La3B2C2N2 (C2/m, monoclinic) / HSE06 hybrid DFT / theoretical band gap: 0.00 eV
S (P3_221, trigonal) / HSE06+D3 / theoretical band gap: 3.45 eV [expt.: S (native sulfur, Fddd): band gap = 2.6 eV (approximate)]
ZnHg5S2Te4 (Cm, monoclinic), in the Cd5ZnS2Te4 lattice / r2SCAN meta-GGA / theoretical band gap: 0.00 eV
tetragonal CHN (I4mm), at 1 GPa / HISS / theoretical band gap: 8.87 eV
zirconium molybdenum tin selenide (ZrMo2SnSe8) (P2/m, monoclinic), under 4 GPa / DFT-LDA / theoretical band gap: 0.00 eV
C22Br14 (C2/m, monoclinic) / r2SCAN+rVV10 / theoretical band gap: 1.95 eV
Bi2YS4Cl (C2/m) / vdW-DF-cx / theoretical band gap: 1.40 eV
RuCoAg2Al6 (P3m1), -1.2% biaxial strain in the (10-10) plane / HSEsol+SOC / theoretical band gap: 0.00 eV
RbCN (Pmmn, orthorhombic), in the KCN lattice / HSE06 hybrid DFT / theoretical band gap: 6.60 eV
CaCu3SiGe3O12 (R-3) / PBE0 / theoretical band gap: 4.92 eV
chromium palladium telluride (Cr2PdTe6) (P-31m, trigonal), +1% [11-20] uniaxial strain, lateral dimensions fixed / r2SCAN+rVV10 / theoretical band gap: 0.00 eV
MoSi2 (P4/mmm), on the lattice of FeSi2 / PBEsol+SOC / theoretical band gap: 0.00 eV